| Crystal | Space group | System | Method | Remark | Result |
|---|---|---|---|---|---|
| TiTaSe | P4/nmm | gap: HSE06, wavelength: 365, period: 100, width: 30, height: 150 | an index that was given by hand | with an index that was given by hand | wire-grid extinction ratio (ER) at λ = 365 nm 27.5 dB; WGP transmittance at 365 nm 66 %; film refractive index at 365 nm 2.35; imaginary refractive index k of the film at 365 nm 2.55 |
| AgGa2AsSe2 | I-4m2 | - | Boltzmann equation in r2SCAN+rVV10 | - | coherence fraction κC/(κP + κC) at 300 K from r2SCAN BTE calculations 6.42 %; κL,max/κL,min (r2SCAN+vdW, 300 K) 2.91; vdW-corrected r2SCAN phonon thermal conductivity κph in the direction of poorest heat conduction at 300 K 0.77 W/m-K; r2SCAN+vdW average phonon linewidth-to-frequency ratio at 300 K 3.9 %; orientation-averaged phonon thermal conductivity at 300 K from r²SCAN Boltzmann transport calculations 1.75 W/m-K |
| wolframite-type scandium tantalate | - | - | HSE06 | - | calculated electronic band gap 5.81 eV |
| TlAlSiO4 | Pnma | - | HSE06 | - | calculated smallest direct band-gap energy Eg,dir 4.86 eV |
| Pd2Sn | Pnma | - | r2SCAN | - | percentage of the positive CTE contribution offset by negative-Grüneisen modes at 300 K (r2SCAN) 0.00 %; mean linear thermal expansion coefficient at 300 K within the full quasi-harmonic approximation (r2SCAN) 16.9 10⁻⁶/K |
| Li2Ca2Ge5O13 | P-1 | - | r2SCAN | - | r2SCAN phonon thermal conductivity in the a direction at 300 K from Boltzmann transport theory 1.41 W/m-K; lattice thermal cond. κ_latt ∥ b (T = 300 K, r2SCAN, Boltzmann eq.) 1.11 W/m-K; lattice thermal conductivity along [001] at 300 K obtained by solving the BTE with r2SCAN force constants 1.68 W/m-K; mean free path above which phonons carry half of the heat at 300 K (Boltzmann transport, r²SCAN) 10.2 nm; direction-averaged phonon thermal conductivity of the isotopically pure crystal at 300 K from the Boltzmann transport equation with r2SCAN 1.40 W/m-K; four-phonon scattering fraction for heat-carrying modes at 300 K from the Boltzmann transport equation with r2SCAN 25.0 % |
| calcium ferrite (CaFe2O4) | Cmcm | - | Boltzmann equation in r2SCAN | without scattering by spins | ratio of maximum to minimum directional lattice thermal conductivity at 300 K from the Boltzmann transport equation with the r2SCAN functional 1.15; r2SCAN BTE phonon thermal conductivity κph in the direction of poorest heat conduction at 300 K 4.00 W/m-K; κl,avg at T = 300 K (r²SCAN) 4.25 W/m-K |
| ScTiO3 | R-3 | - | r2SCAN+U | - | modulus of rigidity 58 GPa; Young modulus 158 GPa |